Formula, Space group, Case, Method, Remark, "Mean distance from N to 4 Ga neighbours (for the defect's N, 64-site cell, one k-point) [Å]", "Mean distance from S to 3 Ga neighbours (for the defect's S, 64-site cell, one k-point) [Å]", Net spin moment [μB]
zinc-blende GaAs, F-43m, "N on As's site next to S on As's site, charge +1, Cs symmetry", r2SCAN meta-GGA, the cell may be too small, 2.083, 2.479, 0